First-principles data

r2SCAN+rVV10 predicts that ZrSeSBr2 (space group P-1) has an effective mass of electrons at an angle of 5° to the crystallographic c axis of 2.4 m_0, an effective mass of electrons at an angle of 4° to [1−10] of 3.9 m_0 and an effective mass of electrons at an angle of 9° to [11−1] of 15 m_0.
r2SCAN+rVV10 predicts that AgBiP2S6 (space group P-1) has an effective mass of electrons at an angle of 17° to [1−1−1] of 0.33 m_0, an effective mass of electrons at an angle of 12° to [1−11] of 0.44 m_0 and an effective mass of electrons at an angle of 18° to [110] of 0.64 m_0.
r2SCAN+rVV10 gives As1 Ba1 Bi1 Cd1 Sr1 (space group Cmc21, No. 36) an electron effective mass me* along the b direction of 0.11 m_0, a conduction-band effective mass along c of 0.12 m_0 and an electron effective mass along the a axis of 0.16 m_0.
r2SCAN meta-GGA predicts that ordered Ge0.4375Si0.5625 (space group P1, No. 1) has an electron effective mass at 16° from the b axis of 0.31 m_0, a mn* at 15° to the bc-plane normal of 0.32 m_0 and an effective mass of electrons at an angle of 6° to the normal of the ab plane of 0.35 m_0.
r2SCAN+rVV10 gives Cs1 Gd1 Hg1 S3 (space group Cmcm, No. 63) a conduction-band effective mass along c of 0.33 m_0, an electron effective mass along the a axis of 0.34 m_0 and an electron effective mass me* along the b direction of 0.62 m_0.
r2SCAN meta-GGA gives Ge1 Na4 O6 Pd1 (space group C2, No. 5) an electron effective mass me* along the b direction of 3.4 m_0, an effective mass of electrons at an angle of 5° to the crystallographic c axis of 3.9 m_0 and a mn* at 5° to the bc-plane normal of 5.3 m_0.
r2SCAN+U predicts that Al1 Cr1 O6 Ta1 (space group P42nm, No. 102) has an electron effective mass in the ab plane of 6.8 m_0 and a conduction-band effective mass along c of 4.3 m_0.
r2SCAN+rVV10 predicts that C3H9Cl3GaOP (space group Cc) has an electron effective mass at 14° from the a axis of 0.73 m_0, an effective mass of electrons at an angle of 14° to the normal of the ab plane of 0.80 m_0 and an electron effective mass me* along the b direction of 0.81 m_0.
r2SCAN meta-GGA gives Cu1 O7 P2 Zn1 (space group C2, No. 5) an electron effective mass me* along the b direction of 5.8 m_0 and an effective mass of electrons at an angle of 18° to [101] of 8.9 m_0.
r2SCAN meta-GGA predicts that F6 Fr2 Se1 (space group P-3m1, No. 164) has an electron effective mass in the ab plane of 1.3 m_0 and a conduction-band effective mass along c of 5.9 m_0.
r2SCAN+rVV10 gives Ca1 K2 Pa1 Se4 (space group P2/m, No. 10) an electron effective mass me* along the b direction of 2.7 m_0, an effective mass of electrons at an angle of 19° to [101] of 9.5 m_0 and an effective mass of electrons at an angle of 14° to [10−1] of 30 m_0.
r2SCAN+rVV10 gives C10H12F8 (space group P21/c) an effective mass of electrons at an angle of 6° to the crystallographic c axis of 1.1 m_0, an electron effective mass me* along the b direction of 2.6 m_0 and a mn* at 6° to the bc-plane normal of 3.5 m_0.
r2SCAN+rVV10 gives C5H7Br2ClN2O (space group P21/c, No. 14) an effective mass of electrons at an angle of 17° to the crystallographic c axis of 2.8 m_0, a mn* at 17° to the bc-plane normal of 6.6 m_0 and an electron effective mass me* along the b direction of 18 m_0.
r2SCAN meta-GGA predicts that O6 Pb2 Sb1 Y1 (space group C2/m, No. 12) has an electron effective mass perpendicular to the bc plane of 0.25 m_0, an electron effective mass me* along the b direction of 0.43 m_0 and a conduction-band effective mass along c of 0.66 m_0.
r2SCAN meta-GGA predicts that Ce4CmO10 (space group I4/mmm) has an electron effective mass in the ab plane of 2.8 m_0.
r2SCAN meta-GGA gives O4 Ra1 Sr1 (space group C2/m, No. 12) an effective mass of electrons at an angle of 21° to [10−1] of 0.40 m_0, an effective mass of electrons at an angle of 21° to the normal of the ab plane of 0.72 m_0 and an electron effective mass me* along the b direction of 17 m_0.
r2SCAN meta-GGA gives Cl1 O3 Se1 Sm1 (space group Pnma, No. 62) an electron effective mass me* along the b direction of 1.6 m_0, a conduction-band effective mass along c of 7.5 m_0 and an electron effective mass along the a axis of 12 m_0.
r2SCAN meta-GGA predicts that As2 O6 Pu1 Rb2 (space group C2/m, No. 12) has a mn* at 3° to the bc-plane normal of 3.5 m_0 and an electron effective mass me* along the b direction of 8.3 m_0.
r2SCAN+rVV10 gives C7H5Br2NO (space group P212121, No. 19) an electron effective mass along the a axis of 2.7 m_0, an electron effective mass me* along the b direction of 15 m_0 and a conduction-band effective mass along c of 16 m_0.
r2SCAN meta-GGA predicts that Fr2AgF4 (space group Cmce) has a conduction-band effective mass along c of 2.0 m_0, an electron effective mass me* along the b direction of 2.0 m_0 and an electron effective mass along the a axis of 31 m_0.
r2SCAN meta-GGA gives At1 F2 K1 (space group R-3m, No. 166) an electron effective mass in the ab plane of 1.1 m_0 and a conduction-band effective mass along c of 0.57 m_0.
r2SCAN+rVV10 gives Ba2 S4 Sn1 (space group Ama2, No. 40) a conduction-band effective mass along c of 0.57 m_0, an electron effective mass me* along the b direction of 0.89 m_0 and an electron effective mass along the a axis of 1.0 m_0.
r2SCAN+U predicts that Bi1 La3 Mn8 O20 (space group Pm, No. 6) has an electron effective mass me* along the b direction of 2.3 m_0 and an effective mass of electrons at an angle of 4° to [10−1] of 14 m_0.
r2SCAN meta-GGA predicts that Hf1 Mg1 N4 Sc2 (space group P2/m, No. 10) has an electron effective mass me* along the b direction of 0.17 m_0, a [101]-direction electron mass of 0.18 m_0 and a [10−1]-direction electron mass of 2.8 m_0.